Within r²SCAN, Sr2CuRhO6 [I4/m] is found to have a real part of the dielectric constant at a wavelength of 633 nm of -0.85 and an optical dielectric constant (imaginary part, 633 nm) of 10.
Within r²SCAN, Nb2CoB2 [Cmmm] is found to have a magnitude of the Co quadrupole coupling constant of 14.9 MHz, a maximum cobalt nuclear quadrupole resonance (NQR) frequency of 3.17 MHz, an electric field gradient Vzz at B of -0.20 ×10²¹ V/m², a B quadrupolar asymmetry parameter ηQ of 0.97, a magnitude of the B quadrupole coupling constant of 0.196 MHz and a maximum boron nuclear quadrupole resonance (NQR) frequency of 0.112 MHz.